Calculated properties

When Zr3TaAu8 (Immm, #71) (in the unit cell of TaNb3Au8) is calculated with DFT-PBEsol, the density of electronic states g(E) within roughly 0.4 eV on either side of the Fermi level is 0.400 states/eV per atom. We ran DFT-PBEsol on TiCoB2 (P21/c, #14) and found that its density of electronic states g(E) within roughly 0.4 eV on either side of the Fermi level is 0.572 states/eV per atom. When Be8HfTa3 (Fmmm, #69) is calculated with HISS, the density of electronic states g(E) within roughly 0.4 eV on either side of the Fermi level is 0.249 states/eV per atom. When Pt3ZnPbSb (P21/m, #11) is calculated with DFT-PBEsol, the density of electronic states g(E) within roughly 0.4 eV on either side of the Fermi level is 0.373 states/eV per atom and the ΔE vs. Amm2 order is -10.75 meV atom⁻¹. We ran optB88-vdW on filled skutterudite LaOs4As12 (under uniaxial strain of -1.6% in the [111] direction) and found that its density of electronic states g(E) within roughly 0.4 eV on either side of the Fermi level is 0.577 states/eV per atom. We ran DFT-HSE06 on SnSTe (Pm, #6) (Pm ordering, 63% unlike pairs) (remark: doubtful: a label or description may not fit the structure that was computed) and found that its density of electronic states g(E) within roughly 0.4 eV on either side of the Fermi level is 0.100 states/eV per atom. We ran DFT-PBEsol on Ta11NbCr4 (Pm-3m, #221) (under uniaxial strain of -1% in the [111] direction) and found that its density of electronic states g(E) within roughly 0.4 eV on either side of the Fermi level is 1.196 states/eV per atom, its E_strained − E_unstrained is 0.487 meV atom⁻¹ and its axial stress under uniaxial loading (tensile positive) is -1.130 GPa. We ran DFT-HSE06 on Sc4CSeS2 (P-1, #2) (+1.2% isotropic strain within the (001) plane) and found that its density of electronic states g(E) within roughly 0.4 eV on either side of the Fermi level is 0.258 states/eV per atom, its E_strained − E_unstrained is 3.370 meV atom⁻¹ and its average in-plane stress (σxx + σyy)/2 (tensile > 0) is 2.595 GPa. We ran DFT-r2SCAN on RuIrNi4Al2C (P4/mmm, #123) (under uniaxial strain of +1.2% in the [110] direction) and found that its density of electronic states g(E) within roughly 0.4 eV on either side of the Fermi level is 0.596 states/eV per atom, its E_strained − E_unstrained is 1.081 meV atom⁻¹ and its axial stress under uniaxial loading (tensile positive) is 2.263 GPa. We ran rVV10 on Fe3PbTe2 (P63/mmc, #194) and found that its density of electronic states g(E) within roughly 0.4 eV on either side of the Fermi level is 0.811 states/eV per atom, its spin polarization P close to the Fermi level is -19.22 %, its shear modulus (VRH average) is 17.60 GPa, its Hill-averaged Young's modulus is 46.65 GPa, its elastic stiffness coefficient c11 is 106.8 GPa and its elastic stiffness coefficient c12 is 77.36 GPa. We ran DFT-r2SCAN on Sc9Al3N2 (P-3m1, #164) (-1.5% isotropic strain within the (0001) plane) and found that its density of electronic states g(E) within roughly 0.4 eV on either side of the Fermi level is 0.747 states/eV per atom, its E_strained − E_unstrained is 6.128 meV atom⁻¹ and its average in-plane stress (σxx + σyy)/2 (tensile > 0) is -3.534 GPa. When OI2 (I41/amd, #141) (external pressure of 0.5 GPa) is calculated with r²SCAN+D3(BJ), the density of electronic states g(E) within roughly 0.4 eV on either side of the Fermi level is 0.575 states/eV per atom. We ran MS1 on AuAg2Sn3 (P63/mmc, #194) and found that its density of electronic states g(E) within roughly 0.4 eV on either side of the Fermi level is 0.345 states/eV per atom. When GdAg2In (P4/mmm, #123) (P4/mmm ordering, 67% unlike pairs) is calculated with DFT-r2SCAN, the density of electronic states g(E) within roughly 0.4 eV on either side of the Fermi level is 0.510 states/eV per atom, the spin polarization P close to the Fermi level is 12.61 % and the largest on-site spin moment is 7.022 μ_B. We ran AM05 on Rh4Ni3PtGe4 (P-43m, #215) (external pressure of 6 GPa) and found that its density of electronic states g(E) within roughly 0.4 eV on either side of the Fermi level is 0.455 states/eV per atom. We ran BEEF-vdW on Pt2NiAgCo8 (P2/m, #10) ([010] axis strained by +2%, remaining dimensions unchanged) and found that its density of electronic states g(E) within roughly 0.4 eV on either side of the Fermi level is 1.089 states/eV per atom, its spin polarization P close to the Fermi level is -70.90 % and its largest on-site spin moment is 1.762 μ_B. We ran DFT-PBEsol on Hf3Fe2Ni (I4/mmm, #139) (I4/mmm ordering, 56% unlike pairs) and found that its density of electronic states g(E) within roughly 0.4 eV on either side of the Fermi level is 0.762 states/eV per atom and its ΔE vs. P4/mmm order is 1.215 meV atom⁻¹. We ran SOGGA11 on Pb4Zn3Se7 (R3m, #160) and found that its density of electronic states g(E) within roughly 0.4 eV on either side of the Fermi level is 0.096 states/eV per atom. When Zr8CoPd3 (P4/mmm, #123) (in the unit cell of Ti8CoPd3) is calculated with DFT-PBEsol, the density of electronic states g(E) within roughly 0.4 eV on either side of the Fermi level is 0.714 states/eV per atom. We ran DFT-r2SCAN on MnFe6Ge6 (P6/mmm, #191) (under uniaxial strain of +2% in the [11-20] direction) and found that its density of electronic states g(E) within roughly 0.4 eV on either side of the Fermi level is 0.456 states/eV per atom, its spin polarization P close to the Fermi level is -21.04 %, its largest on-site spin moment is 3.955 μ_B, its E_strained − E_unstrained is 3.525 meV atom⁻¹ and its axial stress under uniaxial loading (tensile positive) is 4.145 GPa. When NbSn3SSe7 (P3m1, #156) is calculated with r²SCAN+D3(BJ)+SOC, the density of electronic states g(E) within roughly 0.4 eV on either side of the Fermi level is 0.207 states/eV per atom. When HfVPb3S10 (P3m1, #156) (in the unit cell of HfVSn3S10) is calculated with rev-vdW-DF2, the density of electronic states g(E) within roughly 0.4 eV on either side of the Fermi level is 0.330 states/eV per atom, the spin polarization P close to the Fermi level is 47.73 % and the largest on-site spin moment is 1.253 μ_B. When MnCdNi2 (I4/mmm) (on the lattice of MnCdAl2) is calculated with DFT-r2SCAN, the density of electronic states g(E) within roughly 0.4 eV on either side of the Fermi level is 0.634 states/eV per atom, the largest on-site spin moment is 4.316 μ_B and the orbital magnetic moment of the most magnetic element is 0.008 μ_B. We ran DFT-HSE06 on Ba6Bi3N2 (I4/mmm) (-2% uniaxial strain along [110]) (remark: doubtful: it relaxed to a cell whose proportions differ from the given one's by over 8%) and found that its density of electronic states g(E) within roughly 0.4 eV on either side of the Fermi level is 0.705 states/eV per atom, its E_strained − E_unstrained is 2.228 meV atom⁻¹ and its axial stress under uniaxial loading (tensile positive) is -0.701 GPa. We ran vdW-DF on SrCa3Hf4Sb8 (R-3m) and found that its density of electronic states g(E) within roughly 0.4 eV on either side of the Fermi level is 0.235 states/eV per atom. When Cu9In2Ge (P4/mmm, #123) (+2% isotropic strain within the (110) plane) is calculated with BEEF-vdW, the density of electronic states g(E) within roughly 0.4 eV on either side of the Fermi level is 0.334 states/eV per atom, the E_strained − E_unstrained is 5.841 meV atom⁻¹ and the average in-plane stress (σxx + σyy)/2 (tensile > 0) is 3.154 GPa. We ran TPSS on TaNbAsO7F (Amm2, #38) (in the unit cell of TaNbSbO7F) and found that its density of electronic states g(E) within roughly 0.4 eV on either side of the Fermi level is 0.206 states/eV per atom. We ran HISS on Zr8Ir5RhPd2 (Cm, #8) and found that its density of electronic states g(E) within roughly 0.4 eV on either side of the Fermi level is 0.532 states/eV per atom. We ran DFT-PBEsol on Ta3In2Se6 (R32, #155) and found that its density of electronic states g(E) within roughly 0.4 eV on either side of the Fermi level is 0.329 states/eV per atom. When C18H12AgS12 (P-1, #2) is calculated with optB88-vdW, the density of electronic states g(E) within roughly 0.4 eV on either side of the Fermi level is 0.137 states/eV per atom. We ran DFT (LDA) on Ag2CoGeSe4 (Pmn21) (spins up-down-up-down) (remark: doubtful: this method may have relaxed the cell to another structure than the given one) and found that its density of electronic states g(E) within roughly 0.4 eV on either side of the Fermi level is 0.578 states/eV per atom, its largest on-site spin moment is 1.531 μ_B and its energy referenced to the solution from a parallel initial spin alignment is -22.82 meV per Co atom. We ran WC on MnCuCo4Sn2 (P4/mmm, #123) and found that its density of electronic states g(E) within roughly 0.4 eV on either side of the Fermi level is 0.976 states/eV per atom, its spin polarization P close to the Fermi level is -17.32 % and its largest on-site spin moment is 2.963 μ_B.